First-principles data

When YScCl6 (space group R3) is calculated with PBE+D3(BJ), the lattice parameter a is 6.566 Å, the lattice parameter c is 17.55 Å, the density is 2.634 g/cm3, the mean distance to the closest neighbouring atom is 2.510 Å and the avg. interlayer spacing is 5.852 Å.